We ran HSE06 hybrid DFT on CaHF (space group Pmmn) and found that its onset of strong absorption (10 per μm) is 5.597 eV, its reflectance at 589 nm is 5.818 %, its refractive index at 589 nm is 1.636, its extinction coefficient at 589 nm is 0.000, its refractive index at 193 nm is 1.896 and its extinction coefficient at 193 nm is 0.447. We ran GW (G0W0@PBEsol) on AlInIr$_2$Mg$_2$Ti$_2$ (space group P-4m2) (+1% biaxial (001) strain at constant perpendicular cell length) and found that its onset of strong absorption (10 per μm) is 1.654 eV, its reflectance at 589 nm is 57.31 %, its refractive index at 589 nm is 6.088, its extinction coefficient at 589 nm is 2.610, its refractive index at 193 nm is 1.522 and its extinction coefficient at 193 nm is 2.256. We ran DD-r2SCANH on Ca3MgZn2N2As2 (space group Pm) and found that its onset of strong absorption (10 per μm) is 2.739 eV, its reflectance at 589 nm is 27.48 %, its refractive index at 589 nm is 3.201, its extinction coefficient at 589 nm is 0.095, its refractive index at 193 nm is 1.639 and its extinction coefficient at 193 nm is 1.794. When CaN$_2$Sn (space group P4/nmm) (keeping the CaZrN$_2$ lattice) is calculated with r2SCAN meta-GGA, the onset of strong absorption (10 per μm) is 2.790 eV, the reflectance at 589 nm is 21.55 %, the refractive index at 589 nm is 2.720, the extinction coefficient at 589 nm is 0.172, the refractive index at 193 nm is 2.128 and the extinction coefficient at 193 nm is 1.411.